Within ωB97M-V//ωB97X-D3(BJ), the gas-phase fragmentation reaction [GaF(OH)₂]⁺ → [OH]⁺ + GaF(OH) (remark: not checked against measurements) is found to have a reaction energy for dissociation at 0 K of 5.87 eV.